Computed values

Si$_{3}$N$_{4}$ [P6$_{3}$/m, hexagonal], β-Si$_{3}$N$_{4}$ type, pure shear stress on the (11$\bar{2}$0) plane in the [0001] direction by PBEsol → τ$_{true}$(γ = 21%) 17.3 GPa, τ$_{true}$(γ = 24.5%) 19.1 GPa, τ$_{true}$(γ = 26.2%) 19.5 GPa, τ$_{true}$(γ = 27.1%) 19.1 GPa